When K2CaI4 (space group I4/mmm, tetragonal) is calculated with PET-MAD-S 1.6+D3(BJ) (machine-learned potential) (remark: without LO-TO splitting), the maximum zone-center phonon frequency (no LO-TO splitting) is 212 1/cm.
When ScSnIO6 (space group P312, trigonal) is calculated with DFT-PBEsol (remark: without LO-TO splitting), the maximum zone-center phonon frequency (no LO-TO splitting) is 628 1/cm.